Calculated properties

MnIn17Ga18As35Se [Pm, #6] was studied in r2SCAN+rVV10, where its calculated E_gap equals 0.35 eV. anti-Ruddlesden-Popper Sr4Sb2O [I4/mmm, #139] was studied in r2SCAN+rVV10, where its calculated E_gap equals 1.29 eV.